Calculated properties

Compound	Case	Theory	Remark	¹⁷O NMR quadrupolar coupling parameter C_Q [MHz]	Electric field gradient asymmetry parameter
amorphous indium gallium zinc oxide with an atomic ratio of In:Ga:Zn = 3:1:1	O atom (bonded to 4 In; 3.96 Å from the defect) at interstitial H (charge -1; as H on metal; nearest metals In at 1.9 Å, In at 2.1 Å, In at 2.9 Å, In at 3.2 Å and In at 3.7 Å)	r2SCAN	such values missed their lab check; a learned potential made the glass; usually not the lowest form at this charge; includes a lasting rearrangement of the glass	2.96	0.79